Ba4OTe3 in Pm-3m, #221 by PBEsol → E_form -1.68 eV per atom
BRu3V in Pm-3m, #221 by r2SCAN → V/N 12.7 Å^3/atom
Cd5S2Se3 in R3m, +1% biaxial strain in the (0001) plane by r²SCANh → computed direct gap Eg,dir 1.603 eV
TiCu2Al in F-43m by WC → E_form -0.17 eV per atom
BaBi2O6Zr in R-3, #148 by MACE-MPA-0 (machine-learned potential) (remark: without LO-TO splitting) → maximum zone-center phonon frequency (no LO-TO splitting) 594 cm⁻¹
As4OS3 in P1, #1, biaxial ε∥ = +1.5%, (001) plane by r²SCAN+D3(BJ) → V/N 22.8 Å^3/atom
BeTe2Zn in I-42d, #122 by PBEsol → softest optical mode frequency at q = 0 (negative if unstable) 66.05 cm⁻¹, one-third of the trace of the high-frequency dielectric tensor 8.272, Tr(κL)/3 at room temperature 16.78 W/(m·K), phonon thermal conductivity κph in the plane normal to c at room temperature 16.95 W/(m·K), κL along the c axis at room temperature 16.45 W/(m·K), average κL at room temperature (isotopically pure) 17.70 W/(m·K)
HfMoS3Te in P3m1, #156, biaxial ε∥ = +1.6%, (0001) plane by optPBE-vdW → electronic density of states near the Fermi level (within about 0.2 eV) 0.358 states/eV per atom, strain energy per atom 6.380 meV per atom, average in-plane stress (tensile positive) 2.886 GPa
Nb3W3Mo3MnFe2 in Imm2 by PBEsol+DMFT → largest screened d-shell local moment in the paramagnetic phase 1.029 Bohr magnetons, largest instantaneous d-shell moment m_inst 2.012 Bohr magnetons, QP mass enhancement 1.816
CdGeN2 (cadmium germanium nitride) in I-42d, #122 by PET-MAD-S 1.6 (machine-learned potential) (remark: without LO-TO splitting) → maximum zone-center phonon frequency (no LO-TO splitting) 773 cm⁻¹
Cd2S2TeZn in Imm2, #44 by PET-OMAD-S (machine-learned potential) → E_form -0.55 eV per atom
ordered TlGaS1.5Te0.5 in P3m1, #156 by LDA → V/N 25.4 Å^3/atom